DFT results

formula; symmetry; theory; result
F5LiNaTl; #15; r2SCAN; "quadrupole coupling size (Li) 0.047 MHz; highest NQR line (Li) 0.026 MHz; field gradient Vzz (Tl) 14.0 ×10²¹ V/m²; field gradient's asymmetry (Tl) 0.90"
GeMn3Zr2; #194; r2SCAN; "quadrupole coupling size (Mn) 22.7 MHz; highest NQR line (Mn) 6.42 MHz; field gradient Vzz (Ge) -3.49 ×10²¹ V/m²; field gradient's asymmetry (Ge) 0.17; quadrupole coupling size (Ge) 16.6 MHz; highest NQR line (Ge) 2.75 MHz"
Ru7Sb6Ti4; #229; r2SCAN; "quadrupole coupling size (Sb) 2.67 MHz; highest NQR line (Sb) 0.802 MHz"
Cs3Se8ThU3; #166; r2SCAN+rVV10; "quadrupole coupling size (Th) 848 MHz; highest NQR line (Th) 254 MHz"
Co4Si4Sr3; #217; r2SCAN; "quadrupole coupling size (Co) 9.15 MHz; highest NQR line (Co) 1.96 MHz; field gradient Vzz (Si) -3.43 ×10²¹ V/m²; field gradient's asymmetry (Si) 0.00"
RbLuCuTe3; Cmcm; r2SCAN+rVV10; "quadrupole coupling size (Lu) 550 MHz; highest NQR line (Lu) 114 MHz; field gradient Vzz (Cu) -1.68 ×10²¹ V/m²; field gradient's asymmetry (Cu) 0.57; quadrupole coupling size (Cu) 8.95 MHz; highest NQR line (Cu) 4.71 MHz"
CaN4Sr2W; #31; r2SCAN; "quadrupole coupling size (Ca) 1.66 MHz; highest NQR line (Ca) 0.355 MHz; field gradient Vzz (W) 18.7 ×10²¹ V/m²; field gradient's asymmetry (W) 0.35"
C16H13BrO2S; #2; r2SCAN+rVV10; "quadrupole coupling size (Br) 550 MHz; highest NQR line (Br) 276 MHz"
Cr2Se4Zr; #12; r2SCAN; "quadrupole coupling size (Zr) 10.5 MHz; highest NQR line (Zr) 2.95 MHz"
AlLa2Mg3; #166; r2SCAN; "quadrupole coupling size (Mg) 3.00 MHz; highest NQR line (Mg) 0.808 MHz; field gradient Vzz (Al) 2.09 ×10²¹ V/m²; field gradient's asymmetry (Al) 0.00; quadrupole coupling size (Al) 7.42 MHz; highest NQR line (Al) 2.23 MHz"
AsBa2Pt8; #38; r2SCAN; "quadrupole coupling size (As) 29.7 MHz; highest NQR line (As) 15.0 MHz"
Bi4GeLa5; #87; r2SCAN+rVV10; "quadrupole coupling size (Bi) 57.0 MHz; highest NQR line (Bi) 9.49 MHz"
Ga5Ru2Sr; #71; r2SCAN; "quadrupole coupling size (Ru) 57.4 MHz; highest NQR line (Ru) 15.6 MHz"
CaCl2H2Yb; #99; r2SCAN; "quadrupole coupling size (H) 0.0037 MHz; highest NQR line (H) 0.0029 MHz"
AtNSr2; #166; r2SCAN+rVV10; "quadrupole coupling size (N) 0.475 MHz; highest NQR line (N) 0.356 MHz; field gradient Vzz (At) 45.2 ×10²¹ V/m²; field gradient's asymmetry (At) 0.00"
CoTaZn; #63; r2SCAN; "quadrupole coupling size (Co) 23.6 MHz; highest NQR line (Co) 4.86 MHz; field gradient Vzz (Zn) 7.24 ×10²¹ V/m²; field gradient's asymmetry (Zn) 0.19; quadrupole coupling size (Zn) 21.4 MHz; highest NQR line (Zn) 6.36 MHz"